substitutional N on the O site in amorphous Ga-Zn-O (Ga:Zn = 5:1), O site originally coordinated by two Ga at 1.81 and 1.92 Å and one Zn at 2.02 Å by HSE06 (relaxed in HSE06) (remark: a learned potential made the glass; not checked against measurements, and a related check on crystals missed; one site in one model) → energy of reaction of ½N2 with the oxygen vacancy of charge 0 to give a filled site of charge -1 (Fermi level at the bottom of the conduction band, negative if energetically favourable) -0.45 eV, energy of reaction of ½N2 with the oxygen vacancy of charge +2 to give a filled site of charge -1 (Fermi level at the bottom of the conduction band, negative if energetically favourable) -1.88 eV
a-InGaZnO (In:Ga:Zn = 4:2:3) with one O atom replaced by Cl, O site originally coordinated by three In atoms at 2.05, 2.10 and 2.11 Å by HSE06 (relaxed in HSE06) (remark: a learned potential made the glass; not checked against measurements; one site in one model; includes a lasting rearrangement of the glass) → energy of reaction of ½Cl2 with the oxygen vacancy of charge 0 to give a filled site of charge +1 (Fermi level at the bottom of the conduction band, negative if energetically favourable) -1.63 eV, energy of reaction of ½Cl2 with the oxygen vacancy of charge +2 to give a filled site of charge +1 (Fermi level at the bottom of the conduction band, negative if energetically favourable) -2.14 eV